DFT results

According to DD-PBE0 on HSE06 geometries, a P dopant on a Si site neighboring a vanadium dopant on a Si site in 4H-SiC (4H polytype, charge 0, spin 1, on the quasi-cubic site of Si and the quasi-cubic site of Si, about C1 symmetry, nucleus: V with 4 C at 2.01 to 2.06 Å, part of the defect and with the most spin) (remark: not checked against measurements; the sign means little, as η is near 1) has a CQ(⁵¹V) of 1.18 MHz. At the TASK level, a V_As–2F complex near the Al2O3/cation-terminated In0.5Ga0.5As(001) interface (2.0 Å into the In0.5Ga0.5As from interface 1, the upper cation-terminated (001) face of In0.5Ga0.5As against Al2O3) (remark: one site in one model; the same calculation in HSE06 missed its lab check) shows an ε(+1/-1) − E_VBM, In0.5Ga0.5As of 0.68 eV. According to HSE06 ΔSCF on r2SCAN+rVV10 geometries, a surface Si atom (bonded to 2 Si and Ge, and to F of the adsorbate; 3.5 Å below the adsorbate-free surface's top heavy atom) beside reacted F2 (split into 2 × F (on Si)) on chlorine-passivated Si0.5Ge0.5(100)-2×1 surface (one Cl on each dimer atom) (coverage 0.82 per nm²) (remark: one random arrangement of the alloy; other products may be lower) has a binding energy Eb of the silicon 2p3/2 level with respect to the vacuum level of the surface without adsorbates (calibrated to one measured line) of 106.45 eV and a ΔBE(Si 2p3/2) vs. the substrate peak of 1.02 eV. At the HISS level, an As–Cl defect pair (As_Si–Cl_i) in Si (net spin 1 μB at charge +1 and 0 μB at charge 0, in a metastable form at charge 0) (remark: one charge is never the lowest (negative U)) shows a mass-weighted displacement ΔQ between charge states +1 and 0 of 7.04 amu^½ Å and a ΔR_max between charge states +1 and 0 of 1.01 angstrom. At the rev-vdW-DF2//r2SCAN+rVV10 level, the etch step (*NH)2(*O)SiF + HF(g) + NH3(g) → (*NH)(*O)SiF2···*NH2 + NH3(g) (HF adding across the Si-N back bond, with NH3 as the proton's relay; NH in place of two of the site's O neighbours) on OH-terminated α-cristobalite SiO2(101) (4.9 single silanols/nm²) (1.63 nm² cell) (remark: not checked against measurements) shows a ΔE_rxn (separated reactants → separated products) of -0.41 eV, an energy of the adsorbed products relative to the separated reactants, before desorption of -0.97 eV and a product desorption energy of 0.56 eV. At the r2SCAN+rVV10 level, a 6-atom gold cluster on oxygen-covered Mo(110) (1/2 monolayer, three-fold hollows, 2×1) (lowest heaped or upright form) shows a smallest Au-Au separation within the cluster of 2.65 angstrom, a distance to the nearest surface Mo atom of 2.71 angstrom, a sum of the Bader charges of the cluster atoms of -1.29 e, a Σm_Hirshfeld over the cluster atoms (spin only) of 0.0 μB and an adhesion energy relative to the free cluster frozen in its supported geometry (positive = bound) of 10.57 eV. According to rev-vdW-DF2, subsurface interstitial S under the Si-terminated TaSi2(10-12) surface (1.0 S atoms/nm², most stable site up to 2.15 Å deep) (remark: a host atom moved far off its site; metastable, as a structure with a displaced host atom lies over 1 eV lower) has a vertical position of S above the clean surface's outermost atoms of -2.28 angstrom, a distance from the sulfur atom to its nearest silicon neighbor of 2.24 angstrom, a distance from the sulfur atom to its nearest tantalum neighbor of 2.29 angstrom and a net Bader charge of S of -1.38 e. According to transition-state theory on r2SCAN+rVV10, a Na adatom on bare InAs(110) (remark: this method missed its lab check on barriers; a lower route may have been missed; the prefactor is assumed, and may be tenfold off) has a site-to-site jump frequency per path along the easiest direction at 25 °C of 1.3e+07 s⁻¹, a site-to-site jump frequency per path along the easiest direction at 100 °C of 1.6e+08 s⁻¹, a site-to-site jump frequency per path along the easiest direction at 250 °C of 2.7e+09 s⁻¹ and a site-to-site jump frequency per path along the easiest direction at 400 °C of 1.3e+10 s⁻¹. At the r2SCAN level, an O vacancy near the interface of HfO2/SiO2 on Si(110) (0.2 Å into the amorphous SiO2 from interface 1, the upper (110) face of Si against SiO2, at a site bonded to 2 Si, Fermi level at the VBM of Si, against O2 molecules) (remark: one site in one model; not checked against measurements) shows a formation energy (q = +1) of 7.15 eV, a formation energy (q = 0) of 4.45 eV and a formation energy (q = -1) of 7.15 eV. According to HSE06 on r2SCAN geometries, a Ga atom (bonded to 4 O at 1.82 to 1.92 Å) in a-InGaO (In:Ga = 2:1) (defect-free, quenched sample 7) (remark: such values missed their lab check; a learned potential made the glass) has a ⁷¹Ga C_Q of 23.1 MHz. At the r2SCAN+rVV10//rev-vdW-DF2 level, Si3H8(ads) → SiH3SiH2SiH2(ads) + H(ads) on Si-terminated CoSi2(111), CH2CHCH2-precovered at 6.3 nm⁻² (1.12 nm² cell) (remark: the same calculation in rev-vdW-DF2 missed its lab check on clean surfaces' barriers; the surface itself rearranges; the layer rearranges into a higher form than its reference, and a lower one may exist; an adsorbed state may be short-lived; the barrier may be too high, as the path starts above the reactants' lowest state; the search may have missed a lower arrangement of the layer; a lower path may have been missed; only an estimate, as no saddle converged) shows a reverse activation barrier from the separately adsorbed products of 0.72 eV. According to PBEsol, vanadium in an interstitial position in rutile SnO2 (P4_2/mnm) (in the lowest form on its migration path) (remark: the supercell may bias an open shell's anisotropy; not checked against measurements) has a lowest eigenvalue of the elastic dipole tensor in charge state +3, with the Fermi level at the VBM (positive for lattice expansion) of 9.6 eV, an intermediate principal component of the defect elastic dipole in charge state +3, Fermi energy at the valence-band maximum, positive for a defect that expands the host of 10.2 eV and a largest principal value of the elastic dipole tensor in charge state +3 with the Fermi level at the VBM (positive for lattice expansion) of 19.3 eV. According to LAK on r2SCAN geometries, a Zn atom (bonded to 4 O; 2.03 Å from the defect) at an O vacancy (charge +2; the missing O was bonded to 2 In and 2 Zn; nearest metals Zn at 2.0 Å, In at 2.2 Å, Zn at 2.3 Å, In at 2.4 Å and In at 3.6 Å) in a-InZnO (In:Zn = 2:1) (remark: such values missed their lab check; a learned potential made the glass; includes a lasting rearrangement of the glass) has a C_Q(⁶⁷Zn) of 46.5 MHz. According to RPBE, interfacial Ag replacing Cu in the CSL-matched θ-CuAl2/TiN (001)/(001) interface with Al-terminated θ-CuAl2 (one solute atom per 0.72 nm², matched at 1:4 surface cells, rotated by 0°, TiN strained by 0.3% and 0.3%) (remark: the same calculation in r2SCAN missed its lab check; an idealized interface, with no sites tried inside the TiN) has a Δ(2γ_int) per solute atom in the Rice-Wang model, solute on the TiN fracture surface (negative = embrittling) of 1.62 eV. According to harmonic transition-state theory on optB88-vdW//rev-vdW-DF2, the reaction of adsorbed Hf(NH2)Br2 to give adsorbed Hf(HBr)(NH)Br on a slab of HfN(100) terminated by Hf/N (remark: the same calculation in rev-vdW-DF2 missed its lab check on barriers; the path's real top is probably higher; probably too high; only an estimate, as no saddle converged) has a 200 °C forward rate constant, log10(k/s⁻¹) of -8.3, a 300 °C forward rate constant, log10(k/s⁻¹) of -4.3, a 400 °C forward rate constant, log10(k/s⁻¹) of -1.5 and a decadic logarithm of the backward rate coefficient in s⁻¹ at 300 °C of 13.1. At the ωB97M-V/SMD//B3LYP-D4 level, the reaction in which HO2⁻ in water oxidizes the silicon–silicon bond of the Si model cluster Si(OH)3-SiH(SiH3)2 (3 further explicit waters, etchant at 1 mol/L, multistep oxidation) (remark: this method missed its lab check) shows an electronic complexation energy (reactant complex minus separated reactants) of -84.3 kJ/mol, an Eel(TS1, Si-O formation) − Eel(separated reactants) of -55.2 kJ/mol, an electronic energy of the adduct intermediate relative to the separated reactants of -78.6 kJ/mol, a TS2 electronic energy relative to separated reactants (Si-O forms, Si-Si breaks, O-O breaks, H transfer) of -53.5 kJ/mol and an electronic energy of the post-reaction complex with respect to the separated reactants of -610.9 kJ/mol. At the r2SCAN level, Y+W co-substituted HfO2 with the tetragonal P42/nmc structure (cation-site fractions: 12.5% Y, 6.25% W) (stress-free, one quasi-random Hf26Y4W2O64 cell) (remark: the same calculation in r2SCAN+rVV10 missed its lab check; the tetragonal cell is distorted, and is tetragonal only on average) shows an average clamped static dielectric constant of 30.4, an ε_min^S (static, smallest principal value) of 23.5, an intermediate principal component of the static permittivity tensor (clamped) of 33.7 and a maximum principal value of the clamped static dielectric tensor (constant strain) of 34.1. At the r2SCAN level, Co diffusion along the Σ5 (310)[001] symmetric tilt grain boundary in bcc Nb (remark: this method missed its lab check; metastable, as the host can rebuild around the defect) shows a Q ∥ [001] (incl. any defect formation) of 0.05 eV, a Q ∥ [1-30] (incl. any defect formation) of 0.05 eV, a minimum activation energy over directions, referenced to bulk diffusion of -2.03 eV and a ΔQ + E_seg for the direction of lowest activation energy, with ΔQ = Qgb − Q_bulk of -2.14 eV. According to rev-vdW-DF2, SiFCH3 adsorbate on the Si-terminated (021) surface of ZrSi2 (axis setting c < a < b) has a minimum Si-Si bond length between adsorbate and surface of 2.41 angstrom, a carbon–hydrogen bond length in the adsorbate of 1.10 angstrom, a carbon–silicon bond length in the adsorbate of 1.88 angstrom and a silicon–fluorine bond length in the adsorbate of 1.64 angstrom. At the PBEsol (partly with r2SCAN force constants) + T-matrix and Boltzmann transport level, Rh on Si's site in β-Si3N4 (P63/m) (charge +1, no free-carrier scattering, 1e20 defects/cm³, averaged over directions) (remark: the same calculation in r2SCAN missed its lab check on dopants that give free carriers; may not be converged in the phonon mesh; this method makes the pure crystal's conductivity far too high) shows a phonon thermal conductivity at 300 K with the defect's mass mismatch but unchanged force constants of 80.0 W/(m·K). According to PBEsol ΔSCF on r2SCAN+rVV10 geometries, a surface Al atom (bonded to 4 O, and to N of the adsorbate; 1.7 Å below the adsorbate-free surface's top heavy atom) beside intact adsorbed Zr(NEtMe)4 on amorphous Al2O3 with 7.2 OH per nm² (coverage 0.45 per nm²) (remark: its lab check passed, but had no case like this; one small patch, and a learned potential made the glass; the surface is metastable, as it has a lower form; its calibration, in a metal, may not carry over; at best metastable, as a reacted form is lower; a bond of the surface opens) has a binding energy Eb of the aluminum 2p3/2 level with respect to the vacuum level of the surface without adsorbates (calibrated to one measured line) of 79.25 eV. According to PBEsol ΔSCF on r2SCAN+rVV10 geometries, an O atom (in C4H9O; bonded to C, and to Hf of the surface) of reacted tBuOH (split into C4H9O (on Hf) and H (on O)) on pristine monoclinic HfO2(-111) (coverage 0.76 per nm²) (remark: its lab check passed, but had no case like this; other products may be lower) has a binding energy Eb of the oxygen 1s level with respect to the vacuum level of the surface without adsorbates (calibrated to one measured line) of 535.75 eV and a ΔBE(O 1s) vs. the substrate peak of 0.10 eV. According to r2SCAN, an O atom (bonded to 3 Ga; 2.60 Å from the defect) at an O vacancy holding one H (charge -1; as H on metal; the missing O was bonded to 3 Ga; nearest metals Ga at 1.4 Å, Ga at 1.9 Å, Ga at 2.0 Å, Ga at 3.2 Å and Ga at 3.5 Å) in amorphous In-Ga oxide (In:Ga = 1:5) (remark: not checked against measurements; a learned potential made the glass; metals trap two of the electrons, and in HSE06 such forms are almost never as stable as charge +1; without the cell's charged background, about 0.2 eV higher per unit of positive charge; with the core hole its sign may differ) has an O 1s binding energy shift in the initial-state approximation, relative to the O mean in the pristine film of 0.05 eV and an initial-state contribution to the O 1s binding energy shift, referenced to the same atom with no defect present of -0.17 eV. At the RPBE//rev-vdW-DF2 level, CHCHCCHO(ads) → CHCHCCO(ads) + H(ads) on the Rh(100) surface shows an intrinsic activation energy of the surface step, from the adsorbed reactant of 0.54 eV.